Computed values

RPBE on rescaled r2SCAN geometries gives cleavage through a sheet of Ag on Cu sites in the (111) plane of Cu (Fm-3m) (6.03 Ag per nm² or 1 per 3 primitive cells of the plane, neutral cell, cut between atomic planes 2.06 Å apart) (remark: not checked against measurements) a W_sep(with Ag) − W_sep(pure) per Ag atom for rigid cleavage of -0.36 eV, a peak cohesive stress in unrelaxed cleavage, approximated by the stress at r2SCAN's peak-stress opening of 15.0 GPa and a relative change in cohesive strength vs. the pure crystal (estimated at the r2SCAN peak-stress separation) of -13.3 %.